Calculated properties

formula	symmetry	functional	remark	result
As3In5Se3	Pmm2	HSE06 + spin-orbit coupling	-	undoped carriers of each sign (600 K) 4.3e+15 per cm³; undoped carriers of each sign (900 K) 1.3e+17 per cm³
chalcopyrite GeP2Zn	-	r²SCAN + spin-orbit coupling	-	undoped carriers of each sign (900 K) 1.6e+16 per cm³
BaAgF5	P-1	r²SCAN + spin-orbit coupling	The undoped crystal's own electrons and holes change the coefficient by 10 μV/K or more up to 10¹⁸ per cm³ at 900 K, and the second set's often at heavier doping and lower temperature too. Those values hang on the gap, and on giving electrons and holes the same relaxation time. r2SCAN usually makes a gap too narrow. HSE06 gives these bands a gap of 2.98 eV	undoped carriers of each sign (900 K) 3.6e+17 per cm³
Cu2MgSnSe4	P-42m	r²SCAN + spin-orbit coupling	The undoped crystal's own electrons and holes change the coefficient by 10 μV/K or more up to 10²⁰ per cm³ at 300 K, up to 10²¹ at 600 K and up to 10²¹ at 900 K, and the second set's often at heavier doping and lower temperature too. Those values, of which some even have their sign reversed, hang on the overlap, and on giving electrons and holes the same relaxation time. r2SCAN can close a real gap. HSE06 gives these bands a gap of 0.40 eV	undoped carriers of each sign (300 K) 3.8e+19 per cm³; undoped carriers of each sign (600 K) 6.3e+19 per cm³; undoped carriers of each sign (900 K) 1e+20 per cm³
AgCd2GaTe4	I-42m	r²SCAN + spin-orbit coupling	The undoped crystal's own electrons and holes change the coefficient by 10 μV/K or more up to 10¹⁸ per cm³ at 900 K, and the second set's often at heavier doping and lower temperature too. Those values hang on the gap, and on giving electrons and holes the same relaxation time. r2SCAN usually makes a gap too narrow. HSE06 gives these bands a gap of 1.18 eV	undoped carriers of each sign (600 K) 4.4e+15 per cm³; undoped carriers of each sign (900 K) 1.2e+17 per cm³
BiSe2	C2/m	HSE06 + spin-orbit coupling	-	undoped carriers of each sign (600 K) 2.9e+16 per cm³; undoped carriers of each sign (900 K) 7.6e+17 per cm³
hexagonal GaTe	-	r²SCAN + spin-orbit coupling	The undoped crystal's own electrons and holes change the coefficient by 10 μV/K or more up to 10¹⁸ per cm³ at 600 K and up to 10¹⁹ at 900 K, and the second set's often at heavier doping and lower temperature too. Those values hang on the gap, and on giving electrons and holes the same relaxation time. r2SCAN usually makes a gap too narrow. HSE06 gives these bands a gap of 0.78 eV	undoped carriers of each sign (300 K) 1.4e+15 per cm³; undoped carriers of each sign (600 K) 3.2e+17 per cm³; undoped carriers of each sign (900 K) 2.6e+18 per cm³
Ba2InTe5Y	Cmc21	r²SCAN + spin-orbit coupling	The undoped crystal's own electrons and holes change the coefficient by 10 μV/K or more up to 10¹⁸ per cm³ at 900 K, and the second set's often at heavier doping and lower temperature too. Those values hang on the gap, and on giving electrons and holes the same relaxation time. r2SCAN usually makes a gap too narrow. HSE06 gives these bands a gap of 1.14 eV	undoped carriers of each sign (600 K) 7.9e+15 per cm³; undoped carriers of each sign (900 K) 2.7e+17 per cm³
ZnRh2O4	Fd-3m	r²SCAN + spin-orbit coupling	The undoped crystal's own electrons and holes change the coefficient by 10 μV/K or more up to 10¹⁸ per cm³ at 900 K, and the second set's often at heavier doping and lower temperature too. Those values hang on the gap, and on giving electrons and holes the same relaxation time. r2SCAN usually makes a gap too narrow. HSE06 gives these bands a gap of 2.92 eV	undoped carriers of each sign (900 K) 2e+17 per cm³
KNdTe2	R-3m	hybrid DFT (HSE06)	-	undoped carriers of each sign (900 K) 1.1e+15 per cm³
Cd2Se3Zn	Imm2	r²SCAN + spin-orbit coupling	-	undoped carriers of each sign (600 K) 2.3e+14 per cm³; undoped carriers of each sign (900 K) 1.9e+16 per cm³
AsBSi2	I-42d	r²SCAN + spin-orbit coupling	The undoped crystal's own electrons and holes change the coefficient by 10 μV/K or more up to 10¹⁸ per cm³ at 300 K, up to 10¹⁹ at 600 K and up to 10²⁰ at 900 K, and the second set's often at heavier doping and lower temperature too. Those values hang on the gap, and on giving electrons and holes the same relaxation time. r2SCAN usually makes a gap too narrow. HSE06 gives these bands a gap of 0.58 eV	undoped carriers of each sign (300 K) 1.4e+17 per cm³; undoped carriers of each sign (600 K) 4.6e+18 per cm³; undoped carriers of each sign (900 K) 2e+19 per cm³